## Ni1 Pt3 S4 (Fmmm)
N12-SX results
theoretical Eg^dir: 1.350 eV

## As6 Ga4 In3 Sb1 (Cm), biaxially strained by +2% in the (001) plane
hybrid DFT (HSE06) results
theoretical Eg^dir: 0.214 eV